Pd4 S1 Se4 Te3 (No. 1); PET-OMAD-S (machine-learned potential) (remark: doubtful: the cell and its end members may not have kept one structure); excess enthalpy over a mechanical mixture of Pca21 PdSeS and Pca21 PdSeTe 25.45 meV/atom